DFT results

TiB (Pnma), Ga substituting for B, 12.5% Ga by hybrid DFT (HSE06) => mean density of states in a window of roughly ±0.4 eV centred on EF 0.333 states/eV per atom
palladium copper arsenide Pd4Cu3As (I4/mmm, no. 139), neutral Pd-on-Cu antisite defect (next to 1 As, 5 Cu and 8 Pd), periodic cell with 32 atoms by DFT-PBEsol => mean density of states in a window of roughly ±0.4 eV centred on EF 0.431 states/eV per atom
Ti8Fe3CoIn4 (P1) by HSE03 => mean density of states in a window of roughly ±0.4 eV centred on EF 0.600 states/eV per atom
Sc-Hf-Al compound Sc9HfAl2 (P4/mmm, no. 123) by TPSS => mean density of states in a window of roughly ±0.4 eV centred on EF 1.321 states/eV per atom